Simulation summary

With DFT-r2SCAN, we obtain for Y₂AgGe₂ [P4/mbm] a lattice constant a of 7.125 Å and a lattice constant c of 4.272 Å.